DFT results

[transition-state theory on ωB97M-V//r2SCAN+rVV10] OH-terminated amorphous SiO2 (4.1 OH nm⁻²), reaction O-H* + HfCp(NMe2)3 → O-Hf(C5H5)(NMe2)2* + HNMe2 (HfCp(NMe2)3 = (cyclopentadienyl)tris(dimethylamido)hafnium) at a full inhibitor layer of (dimethylamino)dimethyl(octyl)silane (bound by SiMe2(nOct)(NMe2) + H* → SiC10H23* + C2H7N; 2.8 per nm²), 1.45 nm² cell, gas at 10 Pa (remark: not checked against measurements; from a constrained structure, not a true saddle; one patch of a glass that a learned potential made; the final products' energy is unknown; the slab has a lower form; with estimated vibrations): log10(r_net / s⁻¹) per site at 150 °C, competing reactions neglected = -45.4, log10(r_net / s⁻¹) per site at 250 °C, competing reactions neglected = -37.7, log10(r_net / s⁻¹) per site at 350 °C, competing reactions neglected = -32.4
[transition-state theory on HSE06-D3(BJ)//r2SCAN+rVV10] aminated monoclinic HfO2(001), with 3.8 bridging NH2 and 3.8 bridging OH per nm², reaction [C4H9S]* + HfCl4 → Cl* + [C4H9S]HfCl3 at a full inhibitor layer of butanethiol (bound by BuSH + NH2* → C4H9S* + NH3; 3.8 per nm²), less one molecule per cell,, 1.06 nm² cell, gas at 10 Pa (remark: not checked against measurements; in the adsorbed product the ligand only bridges to the surface; no saddle was found; the product can fall back, so it assumes a further step that takes 1 s; the products lie above the transition state; the slab has a lower form; with estimated vibrations): log10(r_net / s⁻¹) per site at 150 °C, competing reactions neglected = -10.1, log10(r_net / s⁻¹) per site at 250 °C, competing reactions neglected = -8.1, log10(r_net / s⁻¹) per site at 350 °C, competing reactions neglected = -5.4
[transition-state theory on rev-vdW-DF2//r2SCAN+rVV10] bare TiN(100) slab, reaction [C2H5S]* + MoCl5 → Cl* + [C2H5S]MoCl4* at a full inhibitor layer of diethyl disulfide (bound by Et2S2 → 2 C2H5S*; 2.8 per nm²), 1.78 nm² cell, gas at 10 Pa (remark: not checked against measurements; from a constrained structure, not a true saddle; its electronic state is in doubt; the adsorbed precursor is ionized, so this holds only at about one per cell; the product can fall back, so it assumes a further step that takes 1 s; the top may be a constrained point on the way into the layer; with estimated vibrations): log10(r_net / s⁻¹) per site at 250 °C, competing reactions neglected = -8.6, log10(r_net / s⁻¹) per site at 400 °C, competing reactions neglected = -10.1, log10(r_net / s⁻¹) per site at 550 °C, competing reactions neglected = -10.9
[transition-state theory on optB88-vdW//r2SCAN+rVV10] bare W(110) slab, reaction WF6 → WF5* + F* at a full inhibitor layer of acetic acid (bound by AcOH → C2H3O2* + ½ H2; 7.4 per nm²), less one molecule per cell,, 1.48 nm² cell, gas at 10 Pa (remark: not checked against measurements; from a constrained structure, not a true saddle; the adsorbed precursor is ionized, so this holds only at about one per cell; the inhibitors move aside, over an unknown barrier; the product can fall back, so it assumes a further step that takes 1 s; with estimated vibrations): log10(r_net / s⁻¹) per site at 250 °C, competing reactions neglected = -13.5, log10(r_net / s⁻¹) per site at 400 °C, competing reactions neglected = -13.3, log10(r_net / s⁻¹) per site at 550 °C, competing reactions neglected = -13.1
[transition-state theory on optB88-vdW//r2SCAN+rVV10] bare Ru(0001) slab, reaction Ru(tmm)(CO)3 → Ru(tmm)(CO)3* (between the inhibitors; Ru(tmm)(CO)3 = tricarbonyl(trimethylenemethane)ruthenium) at a full inhibitor layer of acetone (bound by acetone → C3H5O* + ½ H2; 4.4 per nm²), less one molecule per cell,, 1.57 nm² cell, gas at 10 Pa (remark: not checked against measurements; a lower path may exist; from a constrained structure, not a true saddle; the inhibitors move aside, over an unknown barrier; the top may be a constrained point on the way into the layer; with estimated vibrations): log10(r_net / s⁻¹) per site at 150 °C, competing reactions neglected = 0.9, log10(r_net / s⁻¹) per site at 250 °C, competing reactions neglected = 0.5, log10(r_net / s⁻¹) per site at 350 °C, competing reactions neglected = 0.4
[transition-state theory on rev-vdW-DF2//r2SCAN+rVV10] bare Cu(111) slab, reaction [C2H2N3]* + Ru(EtCp)2 → EtCp* + [C2H2N3]Ru(EtCp)* (Ru(EtCp)2 = bis(ethylcyclopentadienyl)ruthenium) at a full inhibitor layer of 1,2,4-triazole (bound by triazole → C2H2N3* + ½ H2; 5.4 per nm²), 1.48 nm² cell, gas at 10 Pa (remark: not checked against measurements; from a constrained structure, not a true saddle; its electronic state is in doubt; the final products' energy is unknown; with estimated vibrations): log10(r_net / s⁻¹) per site at 150 °C, competing reactions neglected = -42.4, log10(r_net / s⁻¹) per site at 250 °C, competing reactions neglected = -34.4, log10(r_net / s⁻¹) per site at 350 °C, competing reactions neglected = -28.9